C8H10Se4 [P21] by r2SCAN-L -> mean electron effective mass 3.87 m_e
ZnGaAlS4 [I-4], -1.2% biaxial strain in the (001) plane by PBEsol+D3(BJ) -> mean electron effective mass 0.25 m_e
FeSbTe [P21/c] by r2SCAN (remark: doubtful) -> mean electron effective mass 2.76 m_e
NaAu3ZrTe4 [P-42m], -2.4% biaxial strain in the (100) plane by r2SCAN (remark: doubtful) -> mean electron effective mass 0.57 m_e